DFT results

## methylated amorphous SiO₂ with 2.8 Si-CH₃/nm² and 1.4 OH/nm² (model of SiOCH), 1,2,4-triazole adsorbed, 1.45 nm² cell
r²SCAN+rVV10 results
remark: not checked against measurements; one patch of a glass that a learned potential made; the slab may have a lower form
molecular adsorption energy (negative if bound): -0.99 eV